We ran GFN1-xTB (tight binding) on Ti3NbC4 (R-3m) (remark: without LO-TO splitting) and found that its top zone-centre optical mode is 621 cm⁻¹.
We ran PET-OMat-S (machine-learned potential) on Co3Cu3Ni2 (Pmm2) (remark: without LO-TO splitting) and found that its top zone-centre optical mode is 277 cm⁻¹.